Computed values

crystal & space group & functional & result \\
\hline
Ba3CaS4 & Cmmm & r2SCAN+rVV10 & average second-order on-site IFC of Ba atoms 83 N/m; average second-order on-site IFC of Ca atoms 53 N/m; average second-order on-site IFC of S atoms 67 N/m \\
hexagonal Ba3BO7P & P63mc & r2SCAN & ion-clamped dielectric constant 2.99; ε_ion 9.38; refractive index n 1.73; linear birefringence 0.029; normal-incidence reflectance below the band gap 0.071; optical polarizability 18.5 Å³ per formula unit \\